r2SCAN+rVV10 predicts that an Ir(110)/La$_{2}$TiO$_{5}$(001) stack has a minimum atom–atom distance between film and substrate of 2.00 Å and an interfacial dipole energy of 2.11 eV.